[r²SCAN+rVV10//rev-vdW-DF2] adsorption layer of NH on the (021) facet of TiSi2 (C49 phase, silicon termination, cell edges a < c < b), lateral cell area: 1.36 nm² (remark: not checked against measurements; the surface itself rearranges; a forced packing, past saturation): mean reaction energy per adsorbate for forming the adlayer from NH3(g) and H2(g), at 16.2 nm⁻² = -0.29 eV